DFT results

Formula, Space group, Theory, Remark, Result
Ge5Si3, P-4m2, r2SCAN, -, bulk modulus 83 GPa
TiNiCuAl, P-3m1, SevenNet-0 (machine-learned potential), -, polycrystalline shear modulus in the Voigt-Reuss-Hill approximation 33.70 GPa; modulus of elasticity (Hill average) 94.07 GPa; c11 214.0 GPa; c12 129.6 GPa; c13 113.0 GPa; c33 216.1 GPa
Mg2ScN, R-3m, BEEF-vdW, -, polycrystalline shear modulus in the Voigt-Reuss-Hill approximation 27.45 GPa; modulus of elasticity (Hill average) 71.61 GPa; c11 149.3 GPa; c12 39.95 GPa; c13 23.54 GPa; c33 94.55 GPa
RuPtCuAl, F-43m, r2SCAN, doubtful, electron spin polarization in an energy window around E_F -46.65 %; c11 172.0 GPa; c12 213.8 GPa; c44 74.34 GPa; maximum spin magnetic moment on a single atom 0.818 μB